Computed values

Pd$_{8}$SnPb$_{3}$Ge$_{4}$ [Cm, no. 8] was studied in DFT-LDA, where its theoretical density equals 11.10 g/cm^3, its mean nearest-neighbor separation equals 2.559 Å, its a-axis length equals 12.54 Å, its b-axis lattice constant equals 7.088 Å, its lattice constant c equals 8.911 Å and its ∠(a, c) of the conventional cell equals 134.7 °.

Nb2Mo3 [C2/m] was studied in GGA-PBEsol, where its density of states within about 0.2 eV of the Fermi energy equals 0.548 states/eV per atom.

As measured, bulk InAgTe2 (I-42d) has a band gap of 1.0 eV (approximate). InAgTe$_{2}$(100) [P$\bar{4}$2$_{1}$m, no. 113] (3.7 Å thick) was studied in GGA-PBE, where its theoretical band gap E$_{g}$ equals 0.54 eV.

Within r²SCAN, Ta$_{2}$SiGe [Pmm2, no. 25] is found to have a density of states within about 0.4 eV of the Fermi energy of 0.352 states/eV per atom.